Calculated properties

Task: estimate the r²SCAN+U result for CsFePO4·6H2O (space group P1).
Answer: average atomic basin volume of cesium from Bader analysis 39.5 Å3, average atomic basin volume of iron from Bader analysis 9.8 Å3, average atomic basin volume of hydrogen from Bader analysis 1.6 Å3, average atomic basin volume of phosphorus from Bader analysis 2.9 Å3 and average atomic basin volume of oxygen from Bader analysis 17.4 Å3